DFT results

SiSn [F4̄3m] by r2SCAN meta-GGA -> Vickers hardness HV from an empirical formula 6.386 GPa, longitudinal sound speed in the polycrystalline material 5.176 km/s, aggregate shear-wave velocity VS 3.072 km/s, elastic Debye temperature θD 336.8 K